DFT results

1. C8H2F4O4 (C2/m): rVV10 cell volume per atom 11.7 Å3/atom
2. VGaS2 (R-3m): DFT (PBEsol) cell volume per atom 17.0 Å3/atom
3. orthorhombic Li2LaRh (Cmcm): PET-MAD-S 1.6 (machine-learned potential) compression modulus 40 GPa
4. Cd5Cu (Cmmm), at 8 GPa: DFT (PBEsol) DOS near E_F (about ±0.2 eV) 0.321 states/eV per atom
5. hexagonal ZrAuSn (P63mc): PET-OMAD-S (machine-learned potential) lowest optical phonon frequency at Γ (imaginary shown as negative) 57.08 1/cm
6. Y4HfZr3O14 (R-3m), +3% biaxial strain in the (0001) plane: PET-OMat-S (machine-learned potential) cell volume per atom 13.8 Å3/atom
7. tetragonal CoPt6Sn (P4/mmm), ε_biax = +2% in the (001) plane: PET-OMat-S (machine-learned potential) strain energy per atom 6.460 meV per atom, mean in-plane stress σ_∥ (positive = tensile) 3.204 GPa
8. trigonal FeNiCl6 (P-31m): rev-vdW-DF2 (remark: doubtful) ΔH_f -0.72 eV/atom
9. rhombohedral Mn2Cl2BrI (R3m), -0.5% uniaxial strain parallel to [0001]: r2SCAN+rVV10 unit-cell parameter a 3.851 angstrom, unit-cell parameter c 36.63 angstrom, crystal density 4.104 g/cm3, ⟨d_NN⟩ 2.639 angstrom, smallest first-neighbour distance of iodine 2.850 angstrom, d_max from I to its first coordination shell 2.850 angstrom
10. tetragonal Y2CuPtGa4Al8 (I4/mmm): DFT (PBEsol) (remark: doubtful) DOS near E_F (about ±0.4 eV) 0.229 states/eV per atom
11. rhombohedral LiCa2AgCl6 (R3), ε_biax = +1% in the (0001) plane: AM05 cell volume per atom 24.7 Å3/atom
12. triclinic NiPtCu12 (P-1): DFT (LDA) (remark: doubtful: it includes the strain energy of another functional's geometry) ΔH_f 0.00 eV/atom